Calculated properties

Crystal	Case	Functional	Remark	Result
Sn-substituted C54-TiSi₂(111) (Si-terminated, one Si → Sn, site depth 3.1 Å)	unit cell with a < b < c	RPBE on rescaled rev-vdW-DF2 geometries	the same calculation in rev-vdW-DF2 missed its lab check on pure metals; the clean surface is partly reconstructed	formation energy of substitutional Sn on the Si site (relative to bulk solid α-Sn and Si) 1.35 eV; ΔE_seg (this site minus the equivalent site at 4.4 Å depth) -0.08 eV
Al in place of one Mo atom 2.3 Å below the Mo/Si-terminated tetragonal MoSi2(110) surface	-	rev-vdW-DF2	this method missed its lab check on pure metals	E_sub (Al replacing Mo, solid Al and Mo as references) 2.67 eV; ΔE_seg (this site minus the equivalent site at 4.6 Å depth) -0.46 eV
Cu_Si in NbSi₂(10-12) (Si termination, depth 0.4 Å)	-	rev-vdW-DF2	this method missed its lab check on pure metals	E_sub (Cu replacing Si, solid Cu and Si as references) 1.30 eV; ΔE_seg (this site minus the equivalent site at 4.1 Å depth) -0.19 eV
stepped Ru(10-15) with one Ru atom at a depth of 3.9 Å replaced by Zn	-	r2SCAN+rVV10 on rescaled rev-vdW-DF2 geometries	the same calculation in rev-vdW-DF2 missed its lab check on pure metals	E_sub (Zn replacing Ru, solid Zn and Ru as references) 0.34 eV
stepped Mo(321) with one Mo atom at a depth of 0.7 Å replaced by Mg	-	RPBE on rescaled rev-vdW-DF2 geometries	the same calculation in rev-vdW-DF2 missed its lab check on pure metals	E_sub (Mg replacing Mo, solid Mg and Mo as references) -0.31 eV; ΔE_seg (this site minus the equivalent site at 4.0 Å depth) -1.11 eV
Al/Ni-terminated NiAl(110) with one Ni atom 2.1 Å below the surface replaced by Ta	-	r2SCAN+rVV10 on rescaled rev-vdW-DF2 geometries	the same calculation in rev-vdW-DF2 missed its lab check on pure metals	E_f(Ta_Ni) vs. solid Ta and FM bulk Ni 2.57 eV; ΔE_seg (this site minus the equivalent site at 4.2 Å depth) -0.25 eV
Zn in place of one Rh atom 4.3 Å below the Al/Rh-terminated RhAl(110) surface	-	rev-vdW-DF2	this method missed its lab check on pure metals	E_sub (Zn replacing Rh, solid Zn and Rh as references) 2.58 eV
P in place of one Al atom 4.9 Å below the Al/Sc-terminated Al3Sc(111) surface	-	r2SCAN+rVV10 on rescaled rev-vdW-DF2 geometries	the same calculation in rev-vdW-DF2 missed its lab check on pure metals	substitution energy E_sub with PH₃ gas minus 3/2 H₂ as the P reservoir and solid Al as the Al reservoir -0.13 eV
Co/Si-terminated CoSi₂(110) with one Si atom 1.9 Å below the surface replaced by Al	-	r2SCAN+rVV10 on rescaled rev-vdW-DF2 geometries	the same calculation in rev-vdW-DF2 missed its lab check on pure metals	E_sub (Al replacing Si, solid Al and Si as references) 0.16 eV; ΔE_seg (this site minus the equivalent site at 3.8 Å depth) 0.00 eV
Ru substituting for one Ni atom at a depth of 5.0 Å in Ni/Si-terminated NiSi(010)	lattice constants ordered b < a < c	r2SCAN+rVV10 on rescaled rev-vdW-DF2 geometries	the same calculation in rev-vdW-DF2 missed its lab check on pure metals	E_f(Ru_Ni) vs. solid Ru and FM bulk Ni 0.06 eV
Ni in place of one Rh atom in the top plane of the Rh(100) surface	-	BEEF-vdW on rescaled rev-vdW-DF2 geometries	the same calculation in rev-vdW-DF2 missed its lab check on pure metals; run without spin, though it may be magnetic	substitution energy relative to bulk Rh and ferromagnetic bulk Ni 0.01 eV; ΔE_seg (this site minus the equivalent site at 3.7 Å depth) -0.22 eV
Ga_Rh substitutional defect 3.3 Å beneath the Si-terminated MnP-type RhSi(011) surface	lattice constants ordered b < a < c	BEEF-vdW on rescaled rev-vdW-DF2 geometries	the same calculation in rev-vdW-DF2 missed its lab check on pure metals; a whole plane shifted sideways, so it may depend on the slab's size	substitution energy E_sub with GaH₃ gas minus 3/2 H₂ as the Ga reservoir and solid Rh as the Rh reservoir 0.78 eV